DFT results

InGa3As4 [P-43m] | r²SCAN | formation enthalpy: -0.4 eV/atom